First-principles data

Formula	Space group	Functional	Average distance from Mn to its 12 nearest neighbors [Å]
Mn₃Pt₂CoFe₂	C2/m, #12	PBE	2.678